r²SCAN ΔSCF run on glassy InGaZnO₄, In atom (with a share of the trapped electrons; neighbours O at 2.16, 2.17, 2.19 and 2.23 Å; nearest metal In at 2.81 Å; 1.52 Å from the defect) at an O vacancy (charge 0; the missing O was bonded to 3 In and 1 Zn; nearest metals In at 1.5 Å, In at 2.0 Å, In at 2.4 Å, Zn at 2.5 Å and Zn at 3.1 Å) (remark: not checked against measurements; a learned potential made the glass) finished: EB(In 3d) − ⟨EB(In 3d, defect-free film)⟩ = -0.07 eV